First-principles data

r²SCAN, averaged at 300 K predicts that ullmannite-type IrSbSe has a mean hole effective mass m_h* of 0.45 m_e.
the Bethe-Salpeter equation (on r²SCAN's bands, from G0W0's gap) gives K2Ga2Sb2O7 in P-3m1 a computed first bright exciton energy (based on the G0W0 gap) of 4.63 eV.
r²SCAN+rVV10 predicts that Tl2Ca2N in P-3m1 has a crystallographic density D_x of 7.21 g cm⁻³, an energy relative to competing phases of -33 meV atom⁻¹, a cohesive energy (E_coh) of 3.48 eV/atom and a DOS at the Fermi level of 0.30 per eV per atom.
HSE06 predicts that YAlSb2O8 in P2/c has a heat of formation of -2.3 eV/atom.